Crystal, Space group, Functional, Result
LuNi₂TaO₆, No. 146, PBEsol, "second-order elastic constant C33 239.1 GPa; second-order elastic constant C44 75.24 GPa; maximum site-projected spin moment 1.391 μ_B; polycrystalline Poisson's ratio ν (Hill average) 0.336; speed of sound (longitudinal, polycrystalline) 5.512 km/s; vt (polycrystal) 2.737 km/s"
TaRhAl₅, No. 123, SOGGA, "second-order elastic constant C33 249.3 GPa; second-order elastic constant C44 80.87 GPa; polycrystalline Poisson's ratio ν (Hill average) 0.285; speed of sound (longitudinal, polycrystalline) 6.096 km/s; vt (polycrystal) 3.345 km/s; Debye temperature from elastic constants 441.5 K"
La₃Ni₂S₆, No. 139, PBEsol, "second-order elastic constant C33 126.1 GPa; second-order elastic constant C44 25.59 GPa; polycrystalline Poisson's ratio ν (Hill average) 0.330; speed of sound (longitudinal, polycrystalline) 4.805 km/s; vt (polycrystal) 2.422 km/s; Debye temperature from elastic constants 293.4 K"
LiAgSc₂Se₄, No. 82, r²SCAN, "second-order elastic constant C33 50.10 GPa; second-order elastic constant C44 13.02 GPa; polycrystalline Poisson's ratio ν (Hill average) 0.391; speed of sound (longitudinal, polycrystalline) 3.609 km/s; vt (polycrystal) 1.526 km/s; Debye temperature from elastic constants 171.2 K"